DFT results

amorphous phase of InGaZnO4 (3 K/ps quench), O atom (neighbours Zn at 2.03 Å (which has 4 O), In at 2.14 Å (5 O), In at 2.16 Å (5 O), In at 2.20 Å (6 O)), melt-quench model no. 2, without defects, 1 eV smearing, energy calibration from the experimental ZnO peak position | r²SCAN with half a core hole (remark: not checked against measurements; a learned potential made the glass) | σ_peak (O K-edge absorption, 1st of 2 peaks): 1.14 Mb | peak absorption cross section at the oxygen K edge (2nd peak out of 2): 1.01 Mb